Calculated properties

We ran HSE06 on the (100) Cd3Zn2S3Te2 surface (I-4m2) (film 8.4 angstroms in thickness) and found that its ionization potential is 5.64 eV.

We ran WC on the (100) surface of Ti3Pt3Ge2Si (Imm2) (4.2 Å film) and found that its electron affinity is 3.96 eV.

We ran HSE06 on a neutral vacancy on the magnesium sublattice in MgSc2Zn (P4mm) (supercell size: 32 atoms, reference: pure elements) (remark: doubtful: it includes the strain energy of another functional's geometry) and found that its formation energy is 1.79 eV.

When Ag4Zn5Al (P4/mmm) is calculated with AM05, the density of states within about 0.2 eV of the Fermi level is 0.268 states/eV per atom.